Simulation summary

compound	case	functional	remark	number of Bader electrons that the electrode gains from the defect	Bader charge of the O atom [e]
O interstitial in a monoclinic HfO2(010) stack sandwiched between TiN(001) electrodes, with 3.7 more O atoms per nm²	2.0 Å from the terminating plane of the electrode at interface 2, density per area 9.4×10¹³ cm⁻²	DFT-HSE06	one site in one model	-1.04	-1.34